Crystal & Symmetry & System & Functional & Remark & Result & measured \\
\hline
orthorhombic MgMn$_{2}$SeTe$_{2}$ & Immm & - & SevenNet-0 (machine-learned potential) & not the ground state & shear modulus (Hill average) 23.80 GPa; Young's modulus (Hill average) 60.39 GPa; Poisson's ratio (Hill average) 0.269; longitudinal speed of sound in a polycrystal 3.713 km/s; transverse speed of sound in a polycrystal 2.088 km/s; elastic Debye temperature 240.7 K & - \\
rhombohedral Au$_{4}$Co$_{3}$IrTe$_{8}$ & R$\bar{3}$m & - & SevenNet-l3i5 (machine-learned potential) & - & shear modulus (Hill average) 12.97 GPa; Young's modulus (Hill average) 36.81 GPa; elastic constant C11 74.38 GPa; elastic constant C12 54.89 GPa; elastic constant C13 72.06 GPa; elastic constant C33 232.8 GPa & - \\
monoclinic SnPt$_{2}$Se$_{6}$ & C2/m & - & PET-MAD-S 1.6+D3(BJ) (machine-learned potential) & - & shear modulus (Hill average) 20.84 GPa; Young's modulus (Hill average) 53.01 GPa; Poisson's ratio (Hill average) 0.272 & - \\
monoclinic K$_{2}$Li$_{2}$HfS$_{4}$ & C2/m & - & DFT (r2SCAN) & - & shear modulus (Hill average) 26.16 GPa; Young's modulus (Hill average) 64.69 GPa; Poisson's ratio (Hill average) 0.237; longitudinal speed of sound in a polycrystal 4.690 km/s; transverse speed of sound in a polycrystal 2.755 km/s & - \\
monoclinic K$_{2}$InGaSb$_{2}$ & Cm & - & PET-MAD-S 1.6 (machine-learned potential) & - & shear modulus (Hill average) 8.56 GPa; Young's modulus (Hill average) 22.52 GPa; Poisson's ratio (Hill average) 0.315; longitudinal speed of sound in a polycrystal 2.792 km/s; transverse speed of sound in a polycrystal 1.451 km/s; elastic Debye temperature 148.6 K & - \\
orthorhombic Co$_{3}$Pd & Pmmn & - & PET-OMat-S (machine-learned potential) & - & shear modulus (Hill average) 75.00 GPa; Young's modulus (Hill average) 192.4 GPa; Poisson's ratio (Hill average) 0.283; longitudinal speed of sound in a polycrystal 5.038 km/s; transverse speed of sound in a polycrystal 2.773 km/s; elastic Debye temperature 401.3 K & - \\
triclinic AgGaCl$_{4}$ (silver tetrachlorogallate) & P$\bar{1}$ & - & SevenNet-0+D3(BJ) (machine-learned potential) & - & shear modulus (Hill average) 4.37 GPa; Young's modulus (Hill average) 11.61 GPa; Poisson's ratio (Hill average) 0.330 & - \\
orthorhombic perovskite magnesium titanate & Pnma & - & DFT (r2SCAN) & - & shear modulus (Hill average) 116.8 GPa; Young's modulus (Hill average) 293.6 GPa; Poisson's ratio (Hill average) 0.257; longitudinal speed of sound in a polycrystal 9.382 km/s; transverse speed of sound in a polycrystal 5.367 km/s & MgTiO3 (ilmenite structure, R-3): longitudinal speed of sound = 8.38 km/s (polycrystal), transverse speed of sound = 4.49 km/s (polycrystal) \\
cubic Ba$_{2}$CdSeO$_{6}$ & Fm$\bar{3}$m & - & DFT (PBEsol) & - & shear modulus (Hill average) 62.78 GPa; Young's modulus (Hill average) 161.8 GPa; elastic constant C11 215.1 GPa; elastic constant C12 83.92 GPa; elastic constant C44 60.97 GPa; Poisson's ratio (Hill average) 0.289 & - \\
tetragonal Ba$_{2}$BiI & P4/mmm & - & PET-OMat-S (machine-learned potential) & - & shear modulus (Hill average) 11.73 GPa; Young's modulus (Hill average) 29.99 GPa; elastic constant C11 34.46 GPa; elastic constant C12 21.28 GPa; elastic constant C13 6.69 GPa; elastic constant C33 66.76 GPa & - \\
tetragonal Cr$_{4}$BC & I422 & - & MACE-MPA-0 (machine-learned potential) & - & shear modulus (Hill average) 208.6 GPa; Young's modulus (Hill average) 520.1 GPa; elastic constant C11 662.5 GPa; elastic constant C12 203.7 GPa; elastic constant C13 205.2 GPa; elastic constant C33 539.3 GPa & - \\
orthorhombic ScMnSi & Pnma & - & PET-OMat-S (machine-learned potential) & - & shear modulus (Hill average) 67.47 GPa; Young's modulus (Hill average) 168.4 GPa; Poisson's ratio (Hill average) 0.248; longitudinal speed of sound in a polycrystal 6.676 km/s; transverse speed of sound in a polycrystal 3.866 km/s; elastic Debye temperature 510.3 K & - \\
rhombohedral NiPt$_{2}$Cu$_{4}$ & R3m & - & EAM (force field) & - & shear modulus (Hill average) 42.66 GPa; Young's modulus (Hill average) 117.0 GPa; elastic constant C11 211.1 GPa; elastic constant C12 119.4 GPa; elastic constant C13 110.2 GPa; elastic constant C33 272.3 GPa & - \\
orthorhombic NbCoNi$_{2}$Si$_{5}$ & Imm2 & - & PET-OMat-S (machine-learned potential) & - & shear modulus (Hill average) 51.76 GPa; Young's modulus (Hill average) 139.6 GPa; Poisson's ratio (Hill average) 0.348; longitudinal speed of sound in a polycrystal 6.402 km/s; transverse speed of sound in a polycrystal 3.091 km/s; elastic Debye temperature 429.7 K & - \\
Rh2Co3 & I4/mmm & - & MACE-MPA-0 (machine-learned potential) & - & shear modulus (Hill average) 105.6 GPa; Young's modulus (Hill average) 274.6 GPa; elastic constant C11 390.8 GPa; elastic constant C12 100.3 GPa; elastic constant C13 198.3 GPa; elastic constant C33 279.4 GPa & - \\
trigonal La$_{2}$GeBr$_{2}$ & P$\bar{3}$m1 & - & r2SCAN+D3(BJ) & - & shear modulus (Hill average) 18.74 GPa; Young's modulus (Hill average) 45.75 GPa; elastic constant C11 71.03 GPa; elastic constant C12 24.59 GPa; elastic constant C13 15.65 GPa & - \\
monoclinic Cu$_{2}$ZnIn$_{2}$Se$_{5}$ & Cm & - & DFT (r2SCAN) & - & shear modulus (Hill average) 24.40 GPa; Young's modulus (Hill average) 64.66 GPa; Poisson's ratio (Hill average) 0.325; longitudinal speed of sound in a polycrystal 4.100 km/s; transverse speed of sound in a polycrystal 2.087 km/s; elastic Debye temperature 240.7 K & - \\
KZnP & P-6m2 & - & DFT (PBEsol) & - & shear modulus (Hill average) 27.71 GPa; Young's modulus (Hill average) 67.80 GPa; elastic constant C11 124.5 GPa; elastic constant C12 36.70 GPa; elastic constant C13 7.87 GPa & - \\
cubic Ba$_{2}$UCdO$_{6}$ & Fm$\bar{3}$m & - & DFT (r2SCAN) & - & shear modulus (Hill average) 49.30 GPa; Young's modulus (Hill average) 129.4 GPa; Poisson's ratio (Hill average) 0.312; longitudinal speed of sound in a polycrystal 4.939 km/s; transverse speed of sound in a polycrystal 2.582 km/s & - \\
tetragonal Mg$_{4}$Sc$_{2}$N & I4/mmm & - & PET-OMat-S (machine-learned potential) & - & shear modulus (Hill average) 31.74 GPa; Young's modulus (Hill average) 79.52 GPa; elastic constant C11 89.18 GPa; elastic constant C12 55.54 GPa; elastic constant C13 28.79 GPa; elastic constant C33 83.23 GPa & - \\
ThCr2Ge2 & I4/mmm & - & MACE-MPA-0 (machine-learned potential) & - & shear modulus (Hill average) 27.67 GPa; Young's modulus (Hill average) 76.34 GPa; Poisson's ratio (Hill average) 0.380; longitudinal speed of sound in a polycrystal 4.047 km/s; transverse speed of sound in a polycrystal 1.782 km/s; elastic Debye temperature 227.1 K & - \\
CaMg2S3 & C2/c & - & PET-OMAD-S (machine-learned potential) & - & shear modulus (Hill average) 45.66 GPa; Young's modulus (Hill average) 112.1 GPa; highest zone-centre vibration of the computed cell 324.4 cm⁻¹; energy relative to the Immm order -1.169 meV/atom; Poisson's ratio (Hill average) 0.227; longitudinal speed of sound in a polycrystal 6.939 km/s & - \\
tetragonal Ba$_{2}$TiSnO$_{6}$ & P4/mmm & on the lattice of Ba2ZrSnO6 & PET-MAD-S 1.6+D3(BJ) (machine-learned potential) & - & shear modulus (Hill average) 89.95 GPa; Young's modulus (Hill average) 215.2 GPa; elastic constant C11 220.9 GPa; elastic constant C12 63.09 GPa; elastic constant C13 69.01 GPa; elastic constant C33 218.4 GPa & - \\
tetragonal Li$_{3}$TaSe$_{4}$ & I$\bar{4}$2m & - & PET-OMAD-S (machine-learned potential) & - & shear modulus (Hill average) 5.40 GPa; Young's modulus (Hill average) 15.13 GPa; elastic constant C11 34.26 GPa; elastic constant C12 20.98 GPa; elastic constant C13 22.27 GPa; elastic constant C33 31.87 GPa & - \\
monoclinic SrMg$_{2}$Ti$_{2}$O$_{7}$ & Cm & Cm order with 50% unlike pairs & SevenNet-0 (machine-learned potential) & - & shear modulus (Hill average) 61.54 GPa; Young's modulus (Hill average) 159.5 GPa; highest zone-centre vibration of the computed cell 774.5 cm⁻¹; energy relative to the Imm2 order 72.46 meV/atom; Poisson's ratio (Hill average) 0.296; longitudinal speed of sound in a polycrystal 7.203 km/s & - \\
tetragonal Li$_{2}$BaCrO$_{4}$ & I$\bar{4}$2m & - & LC-ωPBE & - & shear modulus (Hill average) 32.35 GPa; Young's modulus (Hill average) 86.17 GPa; elastic constant C11 139.8 GPa; elastic constant C12 71.15 GPa; elastic constant C13 56.12 GPa; elastic constant C33 126.0 GPa & - \\
cubic TiZn$_{7}$ & Fm$\bar{3}$m & - & SevenNet-0 (machine-learned potential) & - & shear modulus (Hill average) 11.44 GPa; Young's modulus (Hill average) 32.81 GPa; elastic constant C11 99.34 GPa; elastic constant C12 75.78 GPa; elastic constant C13 74.73 GPa; elastic constant C33 100.5 GPa & - \\
monoclinic Al$_{6}$N$_{3}$As$_{2}$P & Cm & - & PET-MAD-S 1.6 (machine-learned potential) & - & shear modulus (Hill average) 67.35 GPa; Young's modulus (Hill average) 171.1 GPa; Poisson's ratio (Hill average) 0.270; Vickers hardness (empirical estimate) 10.17 GPa; longitudinal speed of sound in a polycrystal 7.836 km/s; transverse speed of sound in a polycrystal 4.398 km/s & - \\
SmAgGe & Cmc21 & - & PET-OMat-S (machine-learned potential) & - & shear modulus (Hill average) 41.57 GPa; Young's modulus (Hill average) 105.0 GPa; highest zone-centre vibration of the computed cell 192.1 cm⁻¹; Poisson's ratio (Hill average) 0.263; longitudinal speed of sound in a polycrystal 3.973 km/s; transverse speed of sound in a polycrystal 2.252 km/s & - \\
triclinic Cu$_{2}$HgGeSe$_{2}$Te$_{2}$ & P1 & - & PET-MAD-S 1.6 (machine-learned potential) & - & shear modulus (Hill average) 20.88 GPa; Young's modulus (Hill average) 55.44 GPa; highest zone-centre vibration of the computed cell 242.0 cm⁻¹; energy relative to the Fmm2 order -2.017 meV/atom; Poisson's ratio (Hill average) 0.328; longitudinal speed of sound in a polycrystal 3.541 km/s & - \\
tetragonal NiPd$_{2}$Fe & P4/mmm & - & MACE-MPA-0 (machine-learned potential) & - & shear modulus (Hill average) 78.70 GPa; Young's modulus (Hill average) 204.8 GPa; elastic constant C11 252.3 GPa; elastic constant C12 137.8 GPa; elastic constant C13 141.0 GPa; elastic constant C33 208.9 GPa & - \\
tetragonal ScAl$_{2}$Ga$_{2}$N$_{5}$ & I$\bar{4}$m2 & - & MACE-MPA-0+D3(BJ) (machine-learned potential) & - & shear modulus (Hill average) 74.85 GPa; Young's modulus (Hill average) 195.6 GPa; elastic constant C11 331.3 GPa; elastic constant C12 45.71 GPa; elastic constant C13 139.5 GPa; elastic constant C33 210.0 GPa & - \\